{"formula": "an N dangling bond (backed by two Si and one Ga) with O in place of the N near the interface of Si3N4 on the polar faces of Al0.25Ga0.75N", "case": "1.4 Å into the amorphous Si3N4 from interface 1, the metal face, (0001), of Al0.25Ga0.75N against Si3N4", "xc": "TASK", "remark": "one site in one model; one charge is only metastable; the defect moves or rebonds away from this site; the same calculation in HSE06 missed its lab check", "0/-1 trap level above the Al0.25Ga0.75N valence band edge [eV]": 3.70}
{"formula": "interstitial H near the SiO2/Al0.25Ga0.75N interfaces on both polar faces", "case": "in a-SiO2, 2.4 Å from interface 2 with the N face (000-1) of Al0.25Ga0.75N, relaxed with 1 O bond(s) at charge +1 and 1 Ga bond(s) at charge -1", "xc": "TASK", "remark": "one site in one model; its depth differs with its charge; the same calculation in HSE06 missed its lab check", "+1/-1 trap level above the Al0.25Ga0.75N valence band edge [eV]": 2.60}
{"formula": "an N vacancy near the interface of Al2O3 on Al0.25Ga0.75N(0001)", "case": "3.5 Å into the Al0.25Ga0.75N from interface 2, the N face, (000-1), of Al0.25Ga0.75N against Al2O3, at a site bonded to 4 Ga", "xc": "HISS", "remark": "one site in one model; the same calculation in HSE06 missed its lab check", "+1/-1 trap level above the Al0.25Ga0.75N valence band edge [eV]": 3.88}